First-principles data

orthorhombic iridium carbide Ir2C [Pnnm] / PBEsol / near-Fermi-level density of states (DOS, window half-width ≈ 0.2 eV): 0.500 states/eV per atom